We ran DFT-r2SCAN on orthorhombic Zr2CdTl in No. 65 and found that its formation energy is -0.2 eV/atom.